Computed values

- ScPbO2F (No. 11): DFT (r2SCAN) B0 49 GPa
- InCu4La (No. 216): DFT (PBEsol) B0 107 GPa
- NiZr2Si2 (No. 127): PET-OMat-S (machine-learned potential) B0 143 GPa
- Bi2Cr3 (No. 166): DFT (PBEsol) B0 84 GPa